Calculated properties

According to LDA, the (11-20) surface of AgCu3Al3 (R3m) (6.9 Å film) (remark: doubtful: it includes the strain energy of another functional's geometry) has a γ_surf of 1.33 J m-2.

According to optB88-vdW, the CoRu2(0001) surface (P-3m1) (film thickness 6.3 Å) (remark: doubtful: it includes the strain energy of another functional's geometry) has a γ_surf of 2.53 J m-2.